DFT results

Formula & Symmetry & Theory & Remark & E_form [eV/atom] & lab value \\
\hline
Ba₂AlBiO₆ & Fm-3m & hybrid DFT (HSE06) & - & -2.29 & - \\
Ta2BP & P63/mmc & PET-OMAD-S (machine-learned potential) & - & -0.88 & - \\
ScCuSnS₃ & P2₁/m & SG4 & - & -1.01 & - \\
WZr₃Se₄Te₄ & P3m1 & r²SCAN+rVV10 & - & -0.84 & - \\
ZnSc₄C₂S & P-6m2 & PET-OMat-S (machine-learned potential) & - & -0.87 & - \\
LaSeF (lanthanum fluoride selenide) & R-3m & SevenNet-0 (machine-learned potential) & - & -2.95 & - \\
FrCdICl₂ & P4/mmm & optPBE-vdW & - & -1.50 & - \\
InGa3Ge4O14 & R-3m & hybrid DFT (HSE06) & - & -1.59 & - \\
Mo3In & Pm-3n & PET-OMat-S (machine-learned potential) & - & 0.21 & - \\
Cd₄SO₃ & P-43m & hybrid DFT (HSE06) & doubtful: it includes the strain energy of another functional's geometry & -0.90 & - \\
MoAl₄ & I4/m & RPA@r²SCAN & - & -0.23 & - \\
Hf3ZrO8 & P2/m & DFT (PBEsol) & - & -3.60 & - \\
CuSbTe2 & Pnma & DFT (r2SCAN) & - & -0.10 & - \\
BiNO₂F₆ & Cmmm & r²SCAN+D3(BJ) & - & -1.46 & - \\
TaSi₅C₆ & P3m1 & hybrid DFT (HSE06) & doubtful: it includes the strain energy of another functional's geometry & -0.14 & - \\
KRbPdO₂ & C2/m & r²SCAN+D3(BJ) & doubtful: it includes the strain energy of another functional's geometry & -1.20 & - \\
Ga₃As₂Sb & P3m1 & DFT (PBEsol) & - & -0.22 & - \\
Ba₃Zr₂PbO₉ & P-3m1 & LAK & doubtful: it includes the strain energy of another functional's geometry & -3.11 & - \\
BaSrPt₂Ga₂Sn₄ & Amm2 & AM05 & - & -0.69 & - \\
CuZr₂Sb₃ & P-4m2 & hybrid DFT (HSE06) & - & -0.58 & - \\
Ge3Ga3Sb3SeS2 & P31m & SevenNet-0+D3(BJ) (machine-learned potential) & - & -0.28 & - \\
RuSi & F-43m & DFT (PBEsol) & - & 0.36 & RuSi (phase not stated): formation enthalpy -67 kJ/mol (298 K) \\
Hf₃Ag & P4/mmm & DFT (LDA) & - & -0.09 & - \\
Zr₆Ag₃Al₂In & Cmmm & r²SCAN+rVV10 & - & -0.27 & - \\